Computed values

- BCl$_3$ on α-cristobalite SiO$_2$(101) with 2.4 trimethylsiloxy and 2.4 OH groups per nm², non-dissociative adsorption, θ = 0.61 nm⁻²: r²SCAN+rVV10 (remark: distant slab atoms move, so it may depend on the cell's size; one of several forms of this termination; at best metastable, as a reacted form is lower in r2SCAN+rVV10) shortest bond from adsorbate B to surface O 1.61 angstrom, largest-magnitude change in B-Cl bond length on adsorption (signed) 0.094 angstrom